Computed values

Formula, Symmetry, Case, Functional, Result, measured
BrCl₂Rb₃, "P-3m1, trigonal", at the lattice parameters of K₃Cl₂Br, GW (G0W0 from PBE), calculated minimum direct band gap 7.564 eV, -
Al₃InP₃Sb, "Pmm2, orthorhombic", "+2% uniaxial deformation along [001], cell otherwise fixed", r2SCAN, calculated minimum direct band gap 1.247 eV, -
4H-zinc sulfide, "P6₃mc, hexagonal", P63mc before relaxation, HISS, calculated minimum direct band gap 3.959 eV, band gap 3.85 eV (4H)
BaO₈Sr₃, "Pmm2, orthorhombic", sheared by +1.12% between the [001] and [100] axes, evGW0@r2SCAN, calculated minimum direct band gap 5.831 eV; median photon energy of the optical transitions 12.92 eV, -